Simulation summary

* Si vacancy near the relaxed Si0.25Ge0.75(001)/SiO2 interface, 1.0 Å into the Si0.25Ge0.75 from interface 1, at a site bonded to 1 Ge + 1 O + 2 Si: HSE06 (remark: one site in one model; its rebonding leaves an atom further out short of a bond) integrated spin density in charge state +1 1 μ_B, shortest interatomic distance across the vacant site, O-Si, for charge state q = +1 1.64 Å, Hirshfeld spin population of the most spin-polarized atom, Ge, charge state +1 0.47 μ_B